Calculated properties

compound, symmetry, system, observed, method, remark, result
InSc2GaO6, R3, -, -, DFT-PBEsol, -, crystallographic density D_x 5.405 g/cm³; average nearest-neighbor distance 2.019 Å; length of lattice vector a 5.281 Å; c lattice constant 14.14 Å; avg. distance from Ga to its 6 NNs 2.026 Å; avg. distance from Sc to its 6 NNs 2.117 Å
Mg2ZnO3, P-3m1, "neutral H interstitial, 48-atom cell", -, DFT-PBEsol, -, calculated widest band gap in the vicinity of the Fermi level 2.533 eV; calculated E_gap (HOMO-LUMO) 0.000 eV
cubic SrCaPt6O8, "Pm-3, No. 200", -, -, PBE+rVV10L, doubtful: it includes the strain energy of another functional's geometry, mixing enthalpy with respect to Pm-3n CaPt3O4 and Pm-3n SrPt3O4 -6.404 meV/atom
HgZnSe2, P3m1, -, -, PET-OMAD-S (machine-learned potential), without LO-TO splitting, highest optical phonon frequency at Γ 207 cm^-1
Cd2STe, R3m, "(11-20) surface, 8.9 Å film", -, DFT-PBE, -, ionization energy 5.56 eV
sinoite (disilicon dinitride oxide), -, -, "formation enthalpy -887.5 kJ/mol (sinoite, 298.15 K)", MS2, doubtful: it includes the strain energy of another functional's geometry, E_f -1.73 eV atom⁻¹
elpasolite Cs2LiLuCl6, -, "Bi-for-Lu substitution, 1 in 4", -, DFT-PBE, -, calculated widest band gap in the vicinity of the Fermi level 4.315 eV; calculated E_gap (HOMO-LUMO) 4.315 eV
monoclinic Cd4MnS5, "Cm, No. 8", "neutral Cd vacancy (site 4 of 4), 30-atom cell", -, DFT-HSE06, "doubtful: the moment doesn't fit the electron count, so bands are partly filled on this k-mesh", calculated widest band gap in the vicinity of the Fermi level 1.731 eV; calculated E_gap (HOMO-LUMO) 0.000 eV; net spin magnetisation per cell 14 μB; max. atomic spin moment m_s 4.391 μB
orthorhombic MnFeCo (100) surface, "Fmm2, No. 42", 6.8 Å film, -, DFT-PBE, -, work function 3.27 eV
tetragonal Ni5Zn2Al3, "P4/mmm, No. 123", "Fe-for-Ni substitution (next to 8 Zn), 10% Fe", -, DFT-PBE, -, length of lattice vector a 2.857 Å; c lattice constant 14.90 Å; average bond length at the dopant site (8 nearest neighbors) 2.537 Å; change in average atomic volume 0.434 %
TiCrSb2, -, "(10-10)-oriented film, about 14 Å thick, with Bi for the outermost Sb", -, DFT-PBEsol, -, net spin moment 0.62 μB per atom
trigonal ScGe2SbSe5, "P3m1, No. 156", "two-dimensional (2D) nanosheet, 1 layer", -, rev-vdW-DF2, doubtful, electron affinity 5.58 eV